{"compound": "zinc-blende AlSb", "system": "Sb-site Br (Br_Sb)", "method": "r²SCAN+rVV10", "distance between Br and its nearest neighbor Al in the 0 charge state [Å]": 2.53, "Br off-site displacement, q = 0 [Å]": 1.02}